Simulation summary

## ZrO2, neutral missing O atom (VO) (on the site with bonds of Zr 2.15, Zr 2.17, Zr 2.26, Zr 2.27 Å), monoclinic, neutral
CCSD(T) embedded in RPA+ results
remark: this method missed its lab check
defect formation energy (DFE) w.r.t. one half of a free O2 molecule: 6.90 eV

## Al2O3, neutral missing O atom (VO) (on the site with bonds of Al 1.75, Al 1.87, Al 1.87 Å), θ-phase, neutral
r2SCAN results
remark: this method missed its lab check
defect formation energy (DFE) w.r.t. one half of a free O2 molecule: 7.09 eV

## La2O3, neutral O vacancy (on the site with bonds of La 2.73, La 2.73, La 2.73, La 2.73, La 2.73, La 2.73 Å), hexagonal, charge 0
r2SCAN results
remark: this method missed its lab check
defect formation energy (DFE) w.r.t. one half of a free O2 molecule: 6.60 eV